Simulation summary

Compound & Symmetry & Case & Functional & Heat of solution of Cr on Si's site [eV] & Heat of solution of Cr on Si's site at saturation [eV] & Change of volume by one atom of Cr on Si's site [Å³] & Binding energy of Cr on Si's site with a vacancy [eV] \\
\hline
beta-ZrSi & Cmcm & dilute Cr solute & r2SCAN meta-GGA & 1.31 & 1.33 & 6.2 & -0.30 \\